Calculations on the P(Si)–P(Si) complex in zircon-type ZrSiO₄ (charge +1, spin 1/2, about Cs symmetry, nucleus: Zr with 8 O at 2.18 to 2.37 Å, with the most spin) with HSE06 hybrid DFT (remark: not checked against measurements; this charge is never the stable one) yield a quadrupole interaction constant eQV_zz/h for zirconium-91 of -65.4 MHz and a ηQ of 0.13.
With LAK with a full core hole on r²SCAN geometries, we obtain for an O atom (of a hydroxyl; neighbours Ga at 1.86 Å (which has 4 O), In at 2.09 Å (6 O); H at 1.034 Å; 1.03 Å from the defect) at interstitial H (charge +1; as a hydroxyl; nearest metals Ga at 2.5 Å, Ga at 2.5 Å, In at 2.6 Å, Ga at 2.7 Å and In at 3.1 Å) in amorphous multicomponent oxide with In, Ga and Zn cations in a mole ratio of 2:2:1 (remark: such values missed their lab check; a learned potential made the glass) a shift in the O K-edge absorption threshold with respect to the same atom without the defect of 1.54 eV and an O K-edge XAS spectral centroid relative to that of the same atom in the absence of the defect of 1.15 eV.
With r²SCAN+rVV10, we obtain for the P21/c monoclinic phase of HfO₂ with Sr dopants on 6.25% of cation sites and W co-dopants on 6.25% (no applied stress, one SQS realization with cell contents Hf₂₈Sr₂W₂O₆₄) a mean static dielectric constant at fixed strain of 19.2, a minimum principal value of the static relative permittivity tensor at fixed strain of 15.5, an intermediate principal low-frequency dielectric constant at constant strain, ionic plus electronic of 20.3 and an ε_max^S (static, largest principal value) of 21.6.
With HSE06 on r²SCAN geometries, we obtain for a Zn atom (bonded to 5 O; to 4 O without the defect; 2.38 Å from the defect) at interstitial H (charge -1; as a hydroxyl; nearest metals Zn at 2.4 Å, Zn at 2.5 Å, Ga at 2.6 Å, Ga at 2.8 Å and Zn at 3.0 Å) in amorphous Ga-Zn-O with Ga:Zn = 1:1 (remark: such values missed their lab check; a learned potential made the glass; metals trap two of the electrons; includes a lasting rearrangement of the glass) a C_Q(⁶⁷Zn) of -22.2 MHz.
With r²SCAN on r²SCAN+rVV10 geometries, we obtain for one Ar atom in Ta₃N₅ in non-crystalline form (at one cell's bottleneck, in a ring of 5 Ta and 5 N atoms, centred 0.77 Å from the nearest atom of the undisturbed glass, closest contact Ar to N 2.65 Å) (remark: not checked against measurements; a learned potential made the glass; bonds of the glass change; a lower path may be missing) a percolation barrier for permeation through the glass, measured from the free gas of 7.02 eV and a migration energy Em (deepest site to the peak of the lowest-barrier path across the glass) of 5.29 eV.
Calculations on the reaction O-AlEt2* + OH → O-AlEt(OH)* + Et (ligand's substitution by a radical; following O-H* + AlEt3 → O-AlEt2* + C2H6; the grafted Al is bonded to one O and one OH of the surface) on α-cristobalite SiO2(101) with 4.9 single silanols per nm² (1.63 nm² cell) with ωB97M-V//r²SCAN+rVV10 with a CCSD(T) cluster correction (remark: not checked against measurements) yield a relative energy of the transition state (zero = separated reactants) of -2.46 eV, an activation energy of the reverse reaction starting from the adsorbed products of 0.26 eV and an energetic span δE, max(Ej − Ei) with state j after state i, desorption included of 0.32 eV.
With PBEsol on rescaled r²SCAN geometries, we obtain for the As-F complex (substitutional As and off-center substitutional F on two Si sites) in nickel monosilicide (NiSi) (Pnma) (MnP-type, 96 sites, relaxed pair distance 2.76 Å, unrelaxed site spacing 3.16 Å, sharing 2 host nearest neighbours, 3 Ni neighbours around F) (remark: not checked against measurements; may include binding to the vacancy beside F; the interaction reaches far, so further shells and periodic images may matter) a binding energy Eb (positive values indicate an attractive interaction) of 0.160 eV.
Calculations on the Ca(Zr)–F(O) complex in monoclinic zirconia (P2₁/c) (most stable configuration of each charge state) with DD-r²SCAN (remark: not checked against measurements) yield a minimum principal component of the elastic dipole tensor, charge state -1, Fermi level at the valence band maximum (positive for expansion) of 6.2 eV, a P2 (principal elastic dipole components ordered P1 ≤ P2 ≤ P3, positive = expansive), q = -1, EF = E_VBM of 7.7 eV and a highest elastic dipole principal value for the defect with charge -1, Fermi level at the top of the valence band (expansion positive) of 14.2 eV.
With HSE06 on r²SCAN geometries, we obtain for an O atom (bonded to 3 In and 1 Zn; 3.73 Å from the defect) at an O vacancy holding one H (charge -1; as H on metal; the missing O was bonded to 2 In and 2 Zn; nearest metals Zn at 1.8 Å, Zn at 1.9 Å, In at 2.1 Å, In at 2.6 Å and Zn at 3.7 Å) in amorphous multicomponent oxide with In, Ga and Zn cations in a mole ratio of 3:1:1 (remark: such values missed their lab check; a learned potential made the glass; it may ionize in a larger cell; metals trap two of the electrons, and in HSE06 such forms are almost never as stable as charge +1) a ¹⁷O NMR quadrupolar coupling parameter C_Q of -1.49 MHz.
Calculations on Mo(C₆H₆)₂ on the bare ruthenium (0001) surface (molecularly adsorbed at 0.99 per nm²) with rev-vdW-DF2 (remark: the same calculation in r2SCAN+rVV10 missed its lab check; partly dissociated, with a bond stretched by over 18%; at best metastable, as a reacted form is lower in r2SCAN+rVV10) yield an adsorbate binding energy Eb (more negative = stronger binding) of -3.31 eV.
Calculations on the reaction SbH3(g) → SbH2* + H* (dissociative adsorption; SbH2 goes to the Ge adatom and H to the Ge rest atom) at an adatom and the nearest rest atom (bare Ge and bare Ge) on clean Ge(111)-2×2 with adatoms (1.66 nm² cell) with rev-vdW-DF2//r²SCAN+rVV10 (remark: r2SCAN+rVV10 missed its lab check on barriers; a barrierless path may exist; a lower path may exist) yield an Ea from the adsorbed state of 0.35 eV, a relative energy of the transition state (zero = separated reactants) of 0.04 eV, a backward reaction barrier of 1.02 eV and an effective energy barrier (largest climb from any state to any later state on the path) of 0.35 eV.
Calculations on the transition state of the gas-phase ligand exchange Zr(N(CH3)2)4 + SiH2Cl2 → Zr(N(CH3)2)3Cl + SiH2ClN(CH3)2 (singlet pathway, elementary step 2 of 2) with ωB97X-D3(BJ) yield a distance between the Si and N atoms that become bonded in the reaction of 1.88 Å and a Mayer bond order for the silicon–nitrogen bond established in the course of the reaction of 0.71.
Calculations on SiH₃CH₃(a) → CH₃(a) + SiH₃(a) on Si-terminated TaSi₂(101̄2) with 7.9 adsorbed CH₃O per nm² (supercell area of 1.53 nm²) with rev-vdW-DF2 (remark: this method missed its lab check on clean surfaces' barriers; the surface itself rearranges; the layer rearranges into a lower form than its reference; an adsorbed state may be short-lived; it may split as it lands; the layer has a lower arrangement that the search missed; the barrier may be too high, as the path starts above the reactants' lowest state; counts from the reactant's rearranged layer; the top may be too high, as its layer is in a higher form than the reactant's; the search may have missed a lower arrangement of the layer; may include a further rebuilding of the surface) yield a forward activation barrier from the adsorbed reactant of 3.64 eV.
With r2SCAN meta-GGA, we obtain for interstitial oxygen near the interface between amorphous HfO₂ and the underlying amorphous InGa₃Zn₂O₈ (2.5 Å into the amorphous HfO2 from interface 1, bonded to 2 Hf + 1 O at charge +2, bonded to 3 Hf + 1 Zn at charge -2, Fermi level at the VBM of amorphous InGa3Zn2O8, against O2 molecules) (remark: one site in one model; the defect moves or rebonds away from this site; not checked against measurements) a formation energy, charge state +1 of 0.40 eV, a formation energy, charge state 0 of 0.76 eV and a formation energy, charge state -1 of 2.46 eV.
Calculations on tetragonal (P42/nmc) Hf₀.₅Zr₀.₅O₂ with S on 1.56% of the anion sites (no applied stress, one SQS realization with cell contents Hf₁₆Zr₁₆O₆₃S) with DFT-LDA (remark: the same calculation in r2SCAN+rVV10 missed its lab check) yield a total energy difference with respect to the polar Pca2_1 polymorph of 54.5 meV per formula unit.
Calculations on the Mo(110)/wz-Al₀.₆₇Sc₀.₃₃N(0001)/Mo(110) heterostructure under short-circuit conditions (8 cation planes thick, ordered alloy with zigzag chains of the rarer cation, bcc Mo strained to fit the film, abrupt single-domain model, with Al in place of the metal of the electrode's first plane at its top interface, polarized toward the top interface) with r²SCAN+rVV10 (remark: not checked against measurements; an electrode reconstructed) yield a change in the top-interface n-type Schottky barrier height relative to the unmodified interface of -0.05 eV.
With HSE06-D3(BJ)//r²SCAN+rVV10, we obtain for the reaction Ba(Me2amd)* + F* → Ba vacancy + BaF(Me2amd)(g) (Me2amd = N,N'-dimethylacetamidinate) at a top Ba atom (originally bonded to 7 F) on BaF₂ (111) surface (1.48 nm² supercell) (remark: not checked against measurements) an energy required for desorption of the etch product of 5.30 eV.
With DFT (PBEsol), we obtain for the band of the symmetric stretch of H bonded to Ge and Si (one mode per cell) at the reacting site after the step Ge2H6(g) → Ge2H5* + H* (at neighbouring atoms of two dimers in one row (bare Si and bare Ge)) on bare silicon (001) surface with a 2×1 reconstruction (2.4 nm² surface cell) (remark: the product may have lower forms) a harmonic frequency of 894 1/cm.
Calculations on an O vacancy with added NH near the interface of amorphous HfO2 on amorphous In2O3 (2.0 Å into the amorphous HfO2 from interface 1) with HISS (remark: one site in one model; a lower state of another sort isn't counted; a lower structure may be missing; the passivant doesn't stay bonded at the defect; the defect moves or rebonds away from this site; a nearby site is lower; not checked against measurements) yield an energy cost of removing the bound NH as a free radical when εF lies at the valence band maximum (VBM) of amorphous In₂O₃ of 10.57 eV and an Eb(NH) (free-radical reference, EF at mid-gap of a-In₂O₃, positive if bound) of 4.65 eV.
Calculations on a Ga atom (neighbours O at 1.82, 1.83 and 1.90 Å; H at 1.57 Å; nearest metal In at 3.19 Å; 1.57 Å from the defect) at an O vacancy holding one H (charge -1; as H on metal; the missing O was bonded to 1 In and 2 Ga; nearest metals Ga at 1.8 Å, In at 2.4 Å, Ga at 2.8 Å, In at 3.4 Å and Ga at 3.5 Å) in amorphous multicomponent oxide with In, Ga and Zn cations in a mole ratio of 3:2:1 with r²SCAN ΔSCF (remark: not checked against measurements; a learned potential made the glass; it may ionize in a larger cell; metals trap two of the electrons, and in HSE06 such forms are almost never as stable as charge +1; without the cell's charged background, about 0.2 eV higher per unit of positive charge) yield a Ga 2p chemical shift in binding energy, referenced to the average of all Ga sites in the defect-free film of -0.32 eV.
Calculations on the band of the Mo-Cl stretch of Cl bonded to Mo (one mode per cell) at the reacting site before the step MoO2Cl* → MoO2* + Cl* (earlier: MoO2Cl2 dissociates at its bond to Cl) on Ir(111) with no preadsorbed species (1.0 nm² surface cell) with r²SCAN+rVV10 yield a mean length of the bonds involved in the stretch of 2.256 Å, a longitudinal Cartesian force constant between the bonded atoms of 14.6 eV/Å² and a contribution of the assigned motion to the band of 78 %.
With LDA on r²SCAN+rVV10 geometries, we obtain for a short-circuited Ru(0001)/HfO₂(111)/Ru(0001) capacitor with a polar Pca2_1 film (6 cation planes thick, hcp Ru strained to fit the film, abrupt single-domain model, polarization counted from cubic fluorite, with 1/2 O added for each outermost cation at its top interface, polarized away from the top interface) (remark: not checked against measurements) an out-of-plane E-field in the film (negative if depolarizing) of -2.0 MV/cm.
With r2SCAN meta-GGA, we obtain for the Ga(C) defect in silicon carbodiimide nitride (Si₂CN₄) (Aea2) a Bader charge of the Ga atom in charge state -1 of 1.42 e and a Bader charge of the Ga atom in charge state -3 of 1.42 e.
With HSE06 hybrid DFT, we obtain for the Mo(Al) defect in alpha-alumina (charge +1, spin 1, about C1 symmetry, nucleus: Al with 6 O at 1.85 to 1.98 Å, 3.55 Å from the atom with the most spin, mean of 2 alike) (remark: the isotropic part lacks core polarization) an aluminum-27 A-tensor principal value closest to zero of 4.44 MHz, an intermediate-magnitude principal value of the ²⁷Al hyperfine tensor of 4.54 MHz and a largest-magnitude principal component of A(²⁷Al) of 6.65 MHz.
Calculations on the Va(N)–Hᵢ complex in beta-silicon nitride (N site in a shell of 3 Si, mean radius 1.74 Å, charge states 0 and -1 with net moments of 0 μB and 1 μB respectively, the 0 state being metastable) with DD-r²SCAN (remark: one charge is never the lowest (negative U)) yield a ΔQ (0/-1) of 2.58 amu^½ Å and a maximum ionic displacement between the 0 and -1 charge states of 0.62 Å.
With HSE06 hybrid DFT, we obtain for the W(Hf)–Hᵢ complex in HZO (HfZrO₄) (Pc) (polar orthorhombic phase, Hf and Zr in alternate (001) planes, charge +1, spin 1, about C1 symmetry, nucleus: Hf with 7 O at 2.04 to 2.26 Å, 3.48 Å from the atom with the most spin) (remark: hardly checked against measurements for such a metal; the isotropic part lacks core polarization) a ¹⁷⁷Hf principal hyperfine coupling constant (smallest in magnitude) of 6.10 MHz, a principal component of A(¹⁷⁷Hf) with the second-largest magnitude of 6.40 MHz and a hafnium-177 hyperfine interaction tensor eigenvalue farthest from zero of 7.30 MHz.
Calculations on a surface Ga atom (bonded to 3 N, and to Cl of the adsorbate; level with the adsorbate-free surface's top heavy atom; one of 2 alike) beside intact adsorbed TiCl4 on GaN(101̄0) (clean surface) (coverage = 1.01/nm2) with r²SCAN on r²SCAN+rVV10 geometries (remark: partly dissociated, with a bond stretched by over 18%) yield a ground-state q_Bader(Ga) of 1.59 e and a Bader charge on core-ionised Ga, counting the hole's positive charge of 1.89 e.
With r2SCAN meta-GGA, we obtain for an H atom (of a hydroxyl; nearest O at 0.982 and 1.83 Å; its O has Ga at 1.85 Å (which has 4 O), Zn at 2.12 Å (4 O)) at interstitial H (charge +1; as a hydroxyl; nearest metals Ga at 2.3 Å, Zn at 2.4 Å, Zn at 2.8 Å, Ga at 3.0 Å and Ga at 3.3 Å) in amorphous Ga-Zn-O with Ga:Zn = 5:1 (remark: such values missed their lab check, which had only other elements; a learned potential made the glass) a NQCC C_Q for ²H of 0.239 MHz and an asymmetry parameter η of the electric field gradient tensor of 0.11.
With r²SCAN+rVV10 on rev-vdW-DF2 geometries, we obtain for an ordered monolayer of the thiol C8H18S (R-SH → RS* + H*, R = octyl, H* on a surface anion) on bare tetragonal SrTiO3(001), TiO2-ended (areal density 3.3 nm⁻², 1-molecule supercell) (remark: this kind of calculation missed its lab check; such changes were mostly too negative) a work function change upon coating (vacuum level shift, no band bending) of 0.45 eV.
Calculations on an O atom (bonded to 1 Ga and 3 Zn; 2.62 Å from the defect) at interstitial H (charge -1; as a hydroxyl; nearest metals Zn at 2.3 Å, Zn at 2.4 Å, Zn at 2.5 Å, Ga at 2.5 Å and Zn at 2.7 Å) in amorphous Ga-Zn oxide (Ga:Zn = 1:5) with r2SCAN meta-GGA (remark: such values missed their lab check; a learned potential made the glass; metals trap two of the electrons, and in HSE06 such forms are almost never as stable as charge +1; includes a lasting rearrangement of the glass) yield a ¹⁷O NMR quadrupolar coupling parameter C_Q of -3.23 MHz and an asymmetry parameter η of the electric field gradient tensor of 0.32.
Calculations on interstitial carbon near the interface between amorphous HfO₂ and the underlying amorphous InGaZn₄O₇ (1.1 Å into the amorphous InGaZn4O7 from interface 2, bonded to 3 O at charge +4, bonded to 1 In + 2 O at charge 0, Fermi level at the VBM of amorphous InGaZn4O7, against graphite) with HISS (remark: one site in one model; includes a wider rearrangement of the stack; the defect moves or rebonds away from this site; not converged with the cell's size; not checked against measurements) yield a formation energy, charge state +1 of 0.58 eV and a formation energy, charge state 0 of 3.33 eV.
Calculations on a Ru atom (bonded to 4 O) of intact adsorbed RuO4 on bare InP(110) (coverage 0.68 per nm²) with r²SCAN ΔSCF on r²SCAN+rVV10 geometries (remark: its lab check passed, but had no case like this; partly dissociated, with a bond stretched by over 18%; its calibration, in a metal, may not carry over; at best metastable, as a reacted form is lower; less sure, as electrons probably drifted into a level that the hole pulls down; less sure for a transition metal in a compound) yield a BE(Ru 3d5/2) relative to E_vac of the surface prior to adsorption (single-line experimental calibration) of 286.94 eV.